first transition state, in aqueous solution, for Si-O bond cleavage in the low-k SiOCH model cluster Si(CH₃)₂(OH)-OSi(OH)₃ by H₂PO₄⁻, 3 further explicit waters, etchant at 1 mol/L, associative path; at this point: Si-O forms and H transfer by B3LYP-D4/C-PCM => Si-O bond distance (bond to the leaving group) 1.729 angstrom, magnitude of the imaginary frequency ν‡ 226 cm⁻¹, Si-O distance (forming bond) 2.115 angstrom, attack angle relative to the bond to the leaving group 171 degrees
the fourth transition state in the aqueous cleavage of the Si-O bond of Si(OH)3-OSi(OH)3 (a cluster model of SiO2) by water, 6 further explicit waters, in pure water, associative path; at this point: Si-O breaks by B3LYP-D4/C-PCM => Si-O bond distance (bond to the leaving group) 2.297 angstrom, magnitude of the imaginary frequency ν‡ 125 cm⁻¹